First-principles data

## brownmillerite Sr2In2O5 (Ima2), -2.4% biaxial strain in the (100) plane
MACE-MPA-0 (machine-learned potential) results
energy relative to the unstrained cell: 8.729 meV/atom
mean in-plane stress, positive in tension: -3.664 GPa

## MgZnTe₂ (P-4m2), uniaxial strain ε = -2.4% along [001]
PBEsol+D3(BJ) results
energy relative to the unstrained cell: 1.626 meV/atom
uniaxial stress, positive in tension: -0.700 GPa

## SnSi₃ (Cmcm), (100)-plane biaxial strain: -2.25%, cell clamped out of plane
DFT (r2SCAN) results
remark: doubtful
energy relative to the unstrained cell: 12.95 meV/atom

## K2NaLiSSe (Pmm2), -1% biaxial strain in the (100) plane
DFT (r2SCAN) results
energy relative to the unstrained cell: 0.851 meV/atom
mean in-plane stress, positive in tension: -0.551 GPa